bare W(110) versus amorphous TiO2 with 4.1 OH per nm², initial uptake of TiCl4 with no inhibitor, precursor at 10 Pa
functional: transition-state theory on r2SCAN+rVV10 (no better than guessing on published processes)
remark: this method missed its lab check on sticking probabilities; first steps on ideal surfaces, not a film's selectivity; one patch of a glass that a learned potential made; this approach missed its lab check on selectivity; uptake on TiO2 may be too high; uptake on W(110) may be too high
log10 uptake rate on W(110) minus log10 uptake rate on TiO₂ at 150 °C: 0.0
log10 uptake rate on W(110) minus log10 uptake rate on TiO₂ at 250 °C: 0.0
log10 uptake rate on W(110) minus log10 uptake rate on TiO₂ at 350 °C: 0.0